Computed values

Crystal	Symmetry	System	Functional	Remark	Result
cubic FeCo7	Fm-3m, no. 225	-	TM	-	electronic DOS in a window of about ±0.4 eV centered on the Fermi energy 0.878 states/eV per atom; spin polarisation near the Fermi level -64.36 %; maximum spin magnetic moment on a single atom 2.643 μB
Hf5Zr2C3N4	Cm	S substituting for N (site 3 of 4), 1 in 12	TM	-	electronic DOS in a window of about ±0.4 eV centered on the Fermi energy 0.254 states/eV per atom
tetragonal Ca3HfPd4	P4/mmm, no. 123	-	LAK	doubtful	electronic DOS in a window of about ±0.4 eV centered on the Fermi energy 0.481 states/eV per atom
cubic CuAuSn	F-43m, no. 216	-	DFT-HSE06	-	electronic DOS in a window of about ±0.4 eV centered on the Fermi energy 0.294 states/eV per atom
AuCu7Sn8	P-3m1	neutral Sn vacancy (site 2 of 4), 48-atom cell	r2SCAN+D3(BJ)-ATM+SOC	-	electronic DOS in a window of about ±0.4 eV centered on the Fermi energy 0.326 states/eV per atom
monoclinic Sc5Cu2	C2/c, no. 15	-	OFR2	-	electronic DOS in a window of about ±0.4 eV centered on the Fermi energy 0.985 states/eV per atom
HfNbPtS6	P3m1	neutral Pt interstitial, 36-atom cell	DFT (LDA)	-	electronic DOS in a window of about ±0.4 eV centered on the Fermi energy 0.278 states/eV per atom
hexagonal ZrPtGa	P-62c, no. 190	Sc_Zr, 1 out of 12	DFT-r2SCAN	-	electronic DOS in a window of about ±0.4 eV centered on the Fermi energy 0.358 states/eV per atom
trigonal Ni2AuSn2	P3m1, no. 156	Ni_Au^{0}, 30-atom supercell	r2SCAN+rVV10	-	electronic DOS in a window of about ±0.4 eV centered on the Fermi energy 0.399 states/eV per atom
orthorhombic TeSe	P212121, no. 19	-	TASK	doubtful	electronic DOS in a window of about ±0.4 eV centered on the Fermi energy 0.346 states/eV per atom
orthorhombic Ru2NiCuAl4	Pmmm, no. 47	-	DFT-r2SCAN	-	electronic DOS in a window of about ±0.4 eV centered on the Fermi energy 0.272 states/eV per atom
orthorhombic La2IrSn8	Cmmm, no. 65	-	MS-B86bl	-	electronic DOS in a window of about ±0.4 eV centered on the Fermi energy 0.425 states/eV per atom
monoclinic Mg9AlPd4Cu2	Cm, no. 8	middle pair	HISS	-	electronic DOS in a window of about ±0.4 eV centered on the Fermi energy 0.274 states/eV per atom
β-Mn-type Mo3Al2C	-	Cd_Mo, 1 out of 12	DFT-HSE06	-	electronic DOS in a window of about ±0.4 eV centered on the Fermi energy 0.430 states/eV per atom
tetragonal RuRhPt2Al4	P4mm, no. 99	Au_Ru, 1 out of 4	BLYP	-	electronic DOS in a window of about ±0.4 eV centered on the Fermi energy 0.349 states/eV per atom
monoclinic V5Se2S2	C2/m, no. 12	S_Se^{0}, 27-atom supercell	DFT-HSE06	-	electronic DOS in a window of about ±0.4 eV centered on the Fermi energy 0.445 states/eV per atom
tetragonal Sc2Rh5CuB2	P4/mbm, no. 127	-	HISS	-	electronic DOS in a window of about ±0.4 eV centered on the Fermi energy 0.312 states/eV per atom
monoclinic ZrTi7C4	Pm, no. 6	-	DFT (LDA)	-	electronic DOS in a window of about ±0.4 eV centered on the Fermi energy 0.651 states/eV per atom
cubic La3AlO	Pm-3m, no. 221	-	r2SCAN+SOC	-	electronic DOS in a window of about ±0.4 eV centered on the Fermi energy 0.649 states/eV per atom
rhombohedral Rh3InGaS2	R-3m, no. 166	-	MS2	-	electronic DOS in a window of about ±0.4 eV centered on the Fermi energy 0.378 states/eV per atom
cubic IrRhCuSi	F-43m, no. 216	Pd_Cu, 1 out of 8	DFT-r2SCAN	-	electronic DOS in a window of about ±0.4 eV centered on the Fermi energy 0.477 states/eV per atom
YRu2Zn2C	P4/mmm	N substituting for C, 1 in 4	DFT-PBEsol	-	electronic DOS in a window of about ±0.4 eV centered on the Fermi energy 0.440 states/eV per atom
monoclinic Ni7Al3	C2/m, no. 12	Al_Ni^{0} (site 2 of 4), 30-atom supercell	DFT-HSE06	-	electronic DOS in a window of about ±0.4 eV centered on the Fermi energy 0.343 states/eV per atom
orthorhombic Ti2Ta2N3	Fmmm, no. 69	-	DFT-PBEsol	-	electronic DOS in a window of about ±0.4 eV centered on the Fermi energy 0.456 states/eV per atom
orthorhombic TiTa2B4	Immm, no. 71	W_Ta, 1 out of 10	DFT-r2SCAN	-	electronic DOS in a window of about ±0.4 eV centered on the Fermi energy 0.206 states/eV per atom
SrFeRhP2	I-4m2	-	WC	-	electronic DOS in a window of about ±0.4 eV centered on the Fermi energy 0.469 states/eV per atom
tetragonal Ba8Bi5Se	I-4, no. 82	-	HLE17	-	electronic DOS in a window of about ±0.4 eV centered on the Fermi energy 0.744 states/eV per atom
tetragonal Fe7PtNi6	P4/mmm, no. 123	Mn_Fe (site 1 of 4), doped with 14.3% manganese	AM05	-	electronic DOS in a window of about ±0.4 eV centered on the Fermi energy 0.928 states/eV per atom; spin polarisation near the Fermi level -21.76 %; net magnetic moment of the simulation cell (spin only) 21.4 μB; maximum spin magnetic moment on a single atom 2.609 μB
trigonal TiMoSi3C5	P3m1, no. 156	Nb_Ti, 1 out of 4	SG4	-	electronic DOS in a window of about ±0.4 eV centered on the Fermi energy 0.360 states/eV per atom
orthorhombic Sr2Ag	Pnma, no. 62	-	DFT-r2SCAN	-	electronic DOS in a window of about ±0.4 eV centered on the Fermi energy 0.768 states/eV per atom
monoclinic Mg2AuGa2	C2/m, no. 12	-	DFT-r2SCAN	-	electronic DOS in a window of about ±0.4 eV centered on the Fermi energy 0.284 states/eV per atom
tetragonal Pt5GaAs	P4/mmm, no. 123	Sn_As, 1 out of 4	BEEF-vdW	-	electronic DOS in a window of about ±0.4 eV centered on the Fermi energy 0.316 states/eV per atom